With HSE06 on r2SCAN geometries, we obtain for an O atom (bonded to 1 Ga and 2 Zn; 2.89 Å from the defect) at interstitial H (charge +1; as a hydroxyl; nearest metals Ga at 2.5 Å, Zn at 2.7 Å, Zn at 2.7 Å, In at 2.8 Å and Zn at 2.8 Å) in amorphous InGaZnO4 (cooled at 3 K/ps) (remark: such values missed their lab check; a learned potential made the glass) an oxygen-17 quadrupolar coupling C_Q of 5.91 MHz.
Calculations on an S atom (in Cl3HMoS; bonded to H and Mo) of the adsorbed product of the step O-MoCl4* + H2S → O-MoCl3(SH)* + HCl (earlier: MoCl5 binds at O-H and loses Cl as HCl) on α-cristobalite SiO₂(101) with 4.9 Q³ silanols/nm² (0.61 nm⁻² coverage) with PBEsol ΔSCF on r2SCAN+rVV10 geometries (remark: not checked against measurements; the product may have lower forms) yield a ΔBE(S 2p3/2) vs. gas-phase H₂S (reference S bonded to 2 H) of -1.25 eV.